First-principles data

Formula & Space group & Functional & Remark & Result \\
\hline
BaSrCrTaO$_{6}$ & F$\bar{4}$3m, No. 216 & SevenNet-l3i5 (machine-learned potential) & not the ground state & volume 13.2 A^3/atom \\
Y3NiAl3Ge2 & P-62m & hybrid DFT (HSE06) & - & mean density of states in a window of roughly ±0.2 eV centred on E$_{F}$ 0.404 states/eV per atom \\